DFT results

[revPBE] PdCoPt3Ni3 (P-4m2): enthalpy of formation = -0.1 eV atom⁻¹
[PET-MAD-S 1.6 (machine-learned potential)] Cs2AgYCl6 (P4/mmm): single-crystal elastic constant C44 = 7.20 GPa, Hill-averaged Poisson ratio = 0.279, longitudinal acoustic velocity (polycrystalline average) = 3.268 km s⁻¹, transverse elastic wave velocity in the polycrystal = 1.809 km s⁻¹, θD^el = 189.1 K